Computed values

tetragonal zirconia, Mg_{Zr} center / r²SCAN (remark: this charge state isn't settled) / net atomic charge of Mg from Bader analysis, defect charge state +2 1.77 e